Simulation summary

DFT-PBEsol gives M'-gadolinium tantalate (010) (10.9 Å film) a specific surface energy of 0.72 J/m².

r2SCAN+D3(BJ) predicts that the (100) surface of AgCuIn2Se4 (I-42m) (8.9 Å film) has an EA of 5.14 eV.

DFT-PBEsol predicts that a phosphorus-on-selenium substitution in Cs₂Cd₂OSe₂ (C2/m, #12) (1 in 8) has a total magnetic moment per cell of 1 Bohr magnetons and a maximum site-projected spin moment of 0.356 Bohr magnetons.

DFT-HSE06 predicts that Au₄C₆Se₅S (P1, #1) (remark: doubtful: it includes the strain energy of another functional's geometry) has a ΔH_mix relative to Au₂C₃S₃ (P1̄) and Au₂C₃Se₃ (P1̄) of -1.978 meV per atom.